First-principles data

(100) germanium substrate, originally bare with buckled dimers in a p(2×2) pattern, that has taken up 1.6 × 10¹⁴ HCl/cm², recoil ejection of Cl from the surface, chlorine at the very top of the slab, attached through 1 Cl–Ge bond, recoiling perpendicularly outward, 0 K, 1.28 nm² cell by r2SCAN molecular dynamics (remark: not checked against measurements) => outward kinetic energy left to the Cl once it has escaped (estimated after a recoil of 4.036 eV) 0.11 eV, outward kinetic energy left to the Cl once it has escaped (estimated after a recoil of 5.393 eV) 1.58 eV